Formula  Case  Method  Remark  Result
GaN (P63mc) at a doping level of 1.2×10²¹ cm⁻³ (2.78% substitution of Ga by In)  periodic array of neutral dopants, at the undoped r2SCAN lattice, no spin-orbit coupling  r2SCAN  not checked against measurements  impurity potential seen by electrons 1.21 eV from E_C at a crystal momentum transfer of 0.61 Å⁻¹ (rms matrix element × V_cell) 38 eV Å³
3C-SiC (F-43m) with S on 3.12% of the C sites (1.5×10²¹ cm⁻³)  periodic array of neutral dopants, at the undoped r2SCAN lattice, no spin-orbit coupling  TASK on r²SCAN geometries  not checked against measurements  impurity potential seen by electrons 0.00 eV from E_C at a crystal momentum transfer of 1.44 Å⁻¹ (rms matrix element × V_cell) 130 eV Å³
Zn2SnO4 (P4122) with H at 1.56% of the O positions and a dopant density of 7.7×10^20 cm^-3  periodic array of neutral dopants, site beside 3 Zn and 1 Sn, at the undoped r2SCAN lattice, site symmetry 1, no spin-orbit coupling  LAK on r²SCAN geometries  not checked against measurements  impurity potential seen by electrons 1.11 eV from E_C at a crystal momentum transfer of 0.63 Å⁻¹ (rms matrix element × V_cell) 130 eV Å³
InAs (space group F-43m) doped with 2.8×10²⁰ cm⁻³ B occupying 1.56% of the In sublattice  periodic array of neutral dopants, at the undoped r2SCAN+rVV10 lattice, no spin-orbit coupling  TASK on r²SCAN geometries  not checked against measurements  impurity potential seen by electrons 1.25 eV from E_C at a crystal momentum transfer of 0.45 Å⁻¹ (rms matrix element × V_cell) 230 eV Å³
C2/m β-Ga2O3 with 1.67% Ce substitution on the Ga sublattice (6.3×10²⁰ dopants/cm³)  periodic array of neutral dopants, site beside 6 O, at the undoped r2SCAN lattice, no spin-orbit coupling  r2SCAN  not checked against measurements; dopant states pin the Fermi level, so the carrier count is an estimate  impurity potential seen by electrons 0.92 eV from E_C at a crystal momentum transfer of 0.56 Å⁻¹ (rms matrix element × V_cell) 26 eV Å³
cubic BN (F-43m) with O on 6.25% of the N sites (5.3×10²¹ cm⁻³)  periodic array of neutral dopants, at the undoped r2SCAN lattice, no spin-orbit coupling  TASK on r²SCAN geometries  not checked against measurements  impurity potential seen by electrons 0.00 eV from E_C at a crystal momentum transfer of 1.74 Å⁻¹ (rms matrix element × V_cell) 83 eV Å³
anatase TiO2:Si (I41/amd) with Si_Ti on 1.56% of Ti sites, 4.6×10²⁰ cm⁻³  periodic array of neutral dopants, at the undoped r2SCAN lattice, no spin-orbit coupling  LAK on r²SCAN geometries  not checked against measurements  impurity potential seen by electrons 0.12 eV from E_C at a crystal momentum transfer of 0.66 Å⁻¹ (rms matrix element × V_cell) 36 eV Å³